DFT results

## KMn2O(HPO4)(PO4) (space group P21/m)
r2SCAN+U results
zz component of the K electric-field-gradient tensor in its principal axis system: 1.78 ×10²¹ V/m²
(V$_{xx}$ − V$_{yy}$)/V$_{zz}$ at the K site: 0.12
K quadrupolar coupling constant C$_{Q}$ (absolute value): 2.60 MHz
highest NQR transition frequency for K: 1.30 MHz
zz component of the H electric-field-gradient tensor in its principal axis system: 3.80 ×10²¹ V/m²
(V$_{xx}$ − V$_{yy}$)/V$_{zz}$ at the H site: 0.06

## Ta$_{3}$H$_{2}$ (space group C2/m, monoclinic)
DFT (r2SCAN) results
zz component of the H electric-field-gradient tensor in its principal axis system: -0.45 ×10²¹ V/m²
(V$_{xx}$ − V$_{yy}$)/V$_{zz}$ at the H site: 0.00
H quadrupolar coupling constant C$_{Q}$ (absolute value): 0.031 MHz
highest NQR transition frequency for H: 0.023 MHz

## CrPd$_{9}$Sb$_{2}$ (space group P4/mmm, tetragonal)
DFT (r2SCAN) results
zz component of the Cr electric-field-gradient tensor in its principal axis system: -1.65 ×10²¹ V/m²
(V$_{xx}$ − V$_{yy}$)/V$_{zz}$ at the Cr site: 0.00
Cr quadrupolar coupling constant C$_{Q}$ (absolute value): 5.97 MHz
highest NQR transition frequency for Cr: 2.98 MHz
zz component of the Sb electric-field-gradient tensor in its principal axis system: -0.90 ×10²¹ V/m²
(V$_{xx}$ − V$_{yy}$)/V$_{zz}$ at the Sb site: 0.00

## BiScCr2O6 (space group R3)
r2SCAN+U results
zz component of the Bi electric-field-gradient tensor in its principal axis system: 14.4 ×10²¹ V/m²
(V$_{xx}$ − V$_{yy}$)/V$_{zz}$ at the Bi site: 0.00
Bi quadrupolar coupling constant C$_{Q}$ (absolute value): 147 MHz
highest NQR transition frequency for Bi: 24.6 MHz
zz component of the Sc electric-field-gradient tensor in its principal axis system: 2.84 ×10²¹ V/m²
(V$_{xx}$ − V$_{yy}$)/V$_{zz}$ at the Sc site: 0.00

## CaCuGe (space group P6$_{3}$/mmc, hexagonal)
DFT (r2SCAN) results
zz component of the Ca electric-field-gradient tensor in its principal axis system: -0.64 ×10²¹ V/m²
(V$_{xx}$ − V$_{yy}$)/V$_{zz}$ at the Ca site: 0.00
Ca quadrupolar coupling constant C$_{Q}$ (absolute value): 0.633 MHz
highest NQR transition frequency for Ca: 0.136 MHz
zz component of the Cu electric-field-gradient tensor in its principal axis system: 4.71 ×10²¹ V/m²
(V$_{xx}$ − V$_{yy}$)/V$_{zz}$ at the Cu site: 0.00

## ScWB$_{4}$ (space group Immm, orthorhombic)
DFT (r2SCAN) results
zz component of the B electric-field-gradient tensor in its principal axis system: -0.53 ×10²¹ V/m²
(V$_{xx}$ − V$_{yy}$)/V$_{zz}$ at the B site: 0.92
B quadrupolar coupling constant C$_{Q}$ (absolute value): 0.520 MHz
highest NQR transition frequency for B: 0.295 MHz

## Bi3SbS6 (space group Cmc21)
r2SCAN+rVV10 results
zz component of the Sb electric-field-gradient tensor in its principal axis system: -15.3 ×10²¹ V/m²
(V$_{xx}$ − V$_{yy}$)/V$_{zz}$ at the Sb site: 0.33
Sb quadrupolar coupling constant C$_{Q}$ (absolute value): 201 MHz
highest NQR transition frequency for Sb: 59.2 MHz

## CaFeGe (space group P4/nmm, tetragonal)
DFT (r2SCAN) results
zz component of the Ca electric-field-gradient tensor in its principal axis system: 0.35 ×10²¹ V/m²
(V$_{xx}$ − V$_{yy}$)/V$_{zz}$ at the Ca site: 0.88
Ca quadrupolar coupling constant C$_{Q}$ (absolute value): 0.350 MHz
highest NQR transition frequency for Ca: 0.069 MHz
zz component of the Fe electric-field-gradient tensor in its principal axis system: 0.48 ×10²¹ V/m²
(V$_{xx}$ − V$_{yy}$)/V$_{zz}$ at the Fe site: 0.81